First-principles data

ZnFeNiO$_4$ (space group Imma)
functional: PET-OMat-S (machine-learned potential)
cell volume per atom: 11 Å³/atom

bromargyrite (AgBr), (111) plane strained biaxially by +1%, remaining dimensions unchanged
functional: PBEsol
remark: doubtful
orientationally averaged effective hole mass (harmonic average): 0.512 m_e
experiment: unstrained AgBr (Fm-3m): hole mass 1.11 m_e (weighted average)

MoRe (space group Cmm2)
functional: PET-OMAD-S (machine-learned potential)
remark: without LO-TO splitting
maximum zone-center phonon frequency (no LO-TO splitting): 237 cm⁻¹

ordered Ga$_{0.75}$Al$_{0.25}$As (space group P3m1), uniaxially strained by +2.4% along [0001]
functional: SevenNet-0+D3(BJ) (machine-learned potential)
remark: without LO-TO splitting
maximum zone-center phonon frequency (no LO-TO splitting): 305 cm⁻¹